We ran r2SCAN+rVV10 on IBr3Cl2 in C2/c and found that its nearest-neighbour Br–Cl distance is 2.40 Å and its nearest-neighbour I–Br distance is 2.57 Å.
When MnCoNiSi in F-43m is calculated with DFT (r2SCAN), the nearest-neighbour Co–Si distance is 2.46 Å, the nearest-neighbour Mn–Co distance is 2.46 Å and the nearest-neighbour Mn–Ni distance is 2.46 Å.
When ordered Mg0.5Hg0.5Se in R3m is calculated with r2SCAN+rVV10, the nearest-neighbour Mg–Se distance is 2.57 Å and the nearest-neighbour Hg–Se distance is 2.65 Å.
We ran DFT (r2SCAN) on ScRu2IrC in P4/mmm and found that its nearest-neighbour Ir–C distance is 2.01 Å, its nearest-neighbour Ru–C distance is 2.04 Å and its nearest-neighbour Sc–Ru distance is 2.87 Å.
We ran r2SCAN+U on RbBaCrF6 in Imma and found that its nearest-neighbour Cr–F distance is 1.89 Å, its nearest-neighbour Ba–F distance is 2.53 Å and its nearest-neighbour Rb–F distance is 2.81 Å.
We ran DFT (r2SCAN) on Ca2HgPb in Fm-3m and found that its nearest-neighbour Ca–Hg distance is 3.33 Å and its nearest-neighbour Ca–Pb distance is 3.33 Å.
We ran r2SCAN+rVV10 on CsCuZnSe2 in Cmme and found that its nearest-neighbour Cu–Se distance is 2.26 Å, its nearest-neighbour Zn–Se distance is 2.49 Å and its nearest-neighbour Cs–Se distance is 3.65 Å.
We ran DFT (r2SCAN) on MgGa6Al2 in C2/c and found that its nearest-neighbour Ga–Ga distance is 2.47 Å, its nearest-neighbour Ga–Al distance is 2.56 Å and its nearest-neighbour Mg–Ga distance is 3.00 Å.
We ran DFT (r2SCAN) on Ca7Au3 in P63mc and found that its nearest-neighbour Ca–Au distance is 2.98 Å.
When MnPuI6 in P-31m is calculated with r2SCAN+U+rVV10, the nearest-neighbour Mn–I distance is 2.91 Å and the nearest-neighbour Pu–I distance is 3.00 Å.
When LaPd2In in P63/mmc is calculated with DFT (r2SCAN), the nearest-neighbour Pd–In distance is 2.78 Å and the nearest-neighbour La–Pd distance is 3.07 Å.
We ran DFT (r2SCAN) on Sc2Mn4Ni3C3 in C2/c and found that its nearest-neighbour Mn–C distance is 1.94 Å, its nearest-neighbour Sc–C distance is 2.26 Å and its nearest-neighbour Mn–Ni distance is 2.51 Å.
When C20H16N4O16Yb2 in P-1 is calculated with r2SCAN+rVV10, the nearest-neighbour Yb–O distance is 2.25 Å.
When MgPtPuO6 in P-31c is calculated with DFT (r2SCAN), the nearest-neighbour Pt–O distance is 2.01 Å, the nearest-neighbour Pu–O distance is 2.08 Å and the nearest-neighbour Mg–O distance is 2.12 Å.
We ran DFT (r2SCAN) on AgCuGeF6 in P-31c and found that its nearest-neighbour Ge–F distance is 1.81 Å, its nearest-neighbour Cu–F distance is 2.23 Å and its nearest-neighbour Ag–F distance is 2.47 Å.
We ran r2SCAN+rVV10 on La5Au2N2 in Ima2 and found that its nearest-neighbour La–N distance is 2.33 Å and its nearest-neighbour La–Au distance is 3.05 Å.
When LaFe4Al8 in I4/mmm is calculated with DFT (r2SCAN), the nearest-neighbour Fe–Fe distance is 2.51 Å, the nearest-neighbour Fe–Al distance is 2.56 Å and the nearest-neighbour La–Al distance is 3.09 Å.
We ran DFT (r2SCAN) on Ti3PdN in Cmcm and found that its nearest-neighbour Ti–N distance is 2.07 Å and its nearest-neighbour Ti–Pd distance is 2.64 Å.
We ran DFT (r2SCAN) on KIr(HF2)F4 in P1 and found that its nearest-neighbour H–F distance is 1.11 Å, its nearest-neighbour Ir–F distance is 1.91 Å and its nearest-neighbour K–F distance is 2.66 Å.
When Y2Ni3PtP4 in P-4m2 is calculated with DFT (r2SCAN), the nearest-neighbour Ni–P distance is 2.24 Å, the nearest-neighbour Pt–P distance is 2.40 Å and the nearest-neighbour Y–P distance is 2.98 Å.
When CaLa2Si6 in P6/mmm is calculated with DFT (r2SCAN), the nearest-neighbour Si–Si distance is 2.37 Å, the nearest-neighbour Ca–Si distance is 3.23 Å and the nearest-neighbour La–Si distance is 3.23 Å.
When Mg6Ag3Zn in P21/m is calculated with DFT (r2SCAN), the nearest-neighbour Mg–Ag distance is 2.78 Å, the nearest-neighbour Mg–Zn distance is 2.78 Å and the nearest-neighbour Mg–Mg distance is 2.93 Å.
When Ca4Al2N in I41/amd is calculated with DFT (r2SCAN), the nearest-neighbour Ca–N distance is 2.35 Å and the nearest-neighbour Al–Al distance is 2.97 Å.
When AgMgCrCl6 in P-31c is calculated with r2SCAN+U, the nearest-neighbour Cr–Cl distance is 2.37 Å, the nearest-neighbour Mg–Cl distance is 2.49 Å and the nearest-neighbour Ag–Cl distance is 2.76 Å.
When LaCoPdP2 in P4/nmm is calculated with DFT (r2SCAN), the nearest-neighbour Co–P distance is 2.28 Å, the nearest-neighbour Pd–P distance is 2.54 Å and the nearest-neighbour La–P distance is 3.06 Å.
When La4B2N5 in C2/m is calculated with DFT (r2SCAN), the nearest-neighbour B–N distance is 1.47 Å and the nearest-neighbour La–N distance is 2.47 Å.
We ran r2SCAN+U+rVV10 on Tl3MnIn3Cl8 in R-3m and found that its nearest-neighbour Mn–Cl distance is 2.57 Å, its nearest-neighbour In–Cl distance is 3.12 Å and its nearest-neighbour Tl–Cl distance is 3.14 Å.
When MnPt6Cu in P4/mmm is calculated with DFT (r2SCAN), the nearest-neighbour Pt–Cu distance is 2.73 Å, the nearest-neighbour Pt–Pt distance is 2.73 Å and the nearest-neighbour Mn–Pt distance is 2.75 Å.
We ran DFT (r2SCAN) on Zr2FeRh in P4/mmm and found that its nearest-neighbour Zr–Fe distance is 2.81 Å and its nearest-neighbour Zr–Rh distance is 2.81 Å.
When C14H32Br6P2Se in P-1 is calculated with r2SCAN+rVV10, the nearest-neighbour C–H distance is 1.09 Å, the nearest-neighbour C–P distance is 1.80 Å, the nearest-neighbour P–Br distance is 2.16 Å and the nearest-neighbour Se–Br distance is 2.60 Å.
We ran DFT (r2SCAN) on ZrPd12Au6 in R-3 and found that its nearest-neighbour Pd–Pd distance is 2.78 Å, its nearest-neighbour Pd–Au distance is 2.80 Å and its nearest-neighbour Zr–Pd distance is 2.80 Å.
We ran DFT (r2SCAN) on ordered Mg0.5Zn0.5Hf2 in P4/mmm and found that its nearest-neighbour Hf–Zn distance is 2.88 Å, its nearest-neighbour Hf–Hf distance is 3.06 Å and its nearest-neighbour Mg–Mg distance is 3.19 Å.